rev-vdW-DF2 gives a (110) film of ZnAl3 (about 8 Å thick ({100} on the underlying cubic axes)) a density of states within about 0.2 eV of the Fermi level of 0.438 states/eV per atom.

GGA-PBEsol predicts that the CoNd₂BaO₅(100) surface (Immm, no. 71) (3.7 Å thin film) has a density of states within about 0.2 eV of the Fermi level of 1.204 states/eV per atom, a spin polarisation near the Fermi level of 44.95 % and a largest spin moment on one atom of 2.771 μB.

GGA-PBEsol predicts that a (111) film of YbIn3 (about 8 Å thick) (remark: doubtful) has a density of states within about 0.2 eV of the Fermi level of 0.602 states/eV per atom.

r2SCAN+rVV10 gives the (010) surface of MgNiSi (Pnma) (5.9 Å film) a density of states within about 0.2 eV of the Fermi level of 0.388 states/eV per atom.

vdW-DF2 gives Ag₂SrGeSi (I4mm, no. 107) a density of states within about 0.2 eV of the Fermi level of 0.305 states/eV per atom.

r²SCAN predicts that the In₃Y₄Mg(100) surface (I4/mmm, no. 139) (10.5 Å thin film) has a density of states within about 0.2 eV of the Fermi level of 0.743 states/eV per atom.

r²SCAN gives a (101) thin film of Zr₄Mg₃ (film thickness ~9 Å, {771}-oriented with respect to the parent cubic axes) a density of states within about 0.2 eV of the Fermi level of 1.039 states/eV per atom.

MVS predicts that Au₆RuHf₂ (C2/m, no. 12) has a density of states within about 0.2 eV of the Fermi level of 0.356 states/eV per atom.

HSE gives the (110) surface of Ag5Cu (P4/mmm) (6.0 Å film) (remark: doubtful) a density of states within about 0.2 eV of the Fermi level of 0.298 states/eV per atom.

r²SCAN predicts that the monoclinic V₆C₅(110) surface (C2/m, no. 12) (12.5 Å thin film) has a density of states within about 0.2 eV of the Fermi level of 0.563 states/eV per atom.

GGA-PBEsol gives the (001) surface of Mg5Ga2 (C2/c) (11.3 Å film) a density of states within about 0.2 eV of the Fermi level of 0.410 states/eV per atom.

LDA gives the Ru₂LaGe₂(100) surface (I4/mmm, no. 139) (8.5 Å thin film) a density of states within about 0.2 eV of the Fermi level of 0.910 states/eV per atom.